{"formula": "GeNbCl8", "sg": "Cmmm", "xc": "r²SCAN+rVV10", "V/N [Å^3/atom]": 26}
{"formula": "LiHoMgWN₄", "sg": "Pna2₁, No. 33", "xc": "HSE06", "remark": "4f levels left out", "calculated minimum direct band gap [eV]": 4.28, "calculated electronic band gap Eg with SOC included [eV]": 3.86}
{"formula": "Li₅Tl₂", "sg": "R3̄m, No. 166", "xc": "r2SCAN", "ratio of the second-largest to the largest principal plasma energy": 0.98, "solar-weighted absorptance of a planar surface [%]": 30, "visible light transmittance of a film 10 nm thick [%]": 51, "negative of the ratio of the real to the imaginary part of the permittivity at 800 nm": 1.62, "reflectivity at 800 nm [%]": 79, "ΔR between polarizations at 800 nm [points]": 5}
{"formula": "CdMnIn4O8", "sg": "F-43m", "case": "temperature: 300, grain: 50", "xc": "Boltzmann equation in r²SCAN+U", "remark": "without scattering by spins", "directionally averaged κL at 300 K (BTE, r2SCAN+U) [W/(m K)]": 13.51, "smallest principal value of the lattice thermal conductivity tensor at 300 K from the Boltzmann transport equation with r²SCAN+U [W/(m K)]": 13.51, "lattice thermal conductivity anisotropy κ_max/κ_min at 300 K (r2SCAN+U, BTE)": 1.00, "average κ_lat (r2SCAN+U, 300 K, grain size 50 nm) [W/(m K)]": 4.6}
{"formula": "Pd₁₂P₂H₅", "sg": "Pmm2, No. 25", "case": "spin-orbit: if heavy", "xc": "linear response in r²SCAN", "electron-phonon coupling constant λ": 0.60}
{"formula": "InAlSe₃", "sg": "Cm, No. 8", "xc": "r²SCAN+rVV10", "net magnetic moment μ [μB per atom]": 0.0}
{"formula": "RbCu3O2", "sg": "P-3m1", "xc": "r2SCAN", "net magnetic moment μ [μB per atom]": 0.0}
{"formula": "Na₁₂Si₃N₈", "sg": "C2, No. 5", "xc": "r2SCAN", "formation energy from the elements [eV per atom]": -0.4}
{"formula": "BiIr₂Te₃", "sg": "P3̄m1, No. 164", "case": "(0001) facet", "xc": "r²SCAN+rVV10", "workfunction [eV]": 4.7}
{"formula": "BeGa2ThN4", "sg": "P3121", "xc": "r2SCAN", "clamped-ion dielectric permittivity ε(∞)": 6.94, "lowest zone-center optical phonon frequency [cm^-1]": 50, "highest phonon frequency at Γ with the non-analytical term correction [cm^-1]": 775, "average frequency ω_avg of the polar lattice vibrations [cm^-1]": 173}
{"formula": "BeAl₄Te₇", "sg": "P2₁, No. 4", "xc": "HSEsol", "V/N [Å^3/atom]": 29}
{"formula": "KCaVO₄", "sg": "P1̄, No. 2", "case": "temperature: 300", "xc": "r2SCAN", "κL,c(300 K) from DFT (r2SCAN) + phonon BTE [W/(m K)]": 0.83}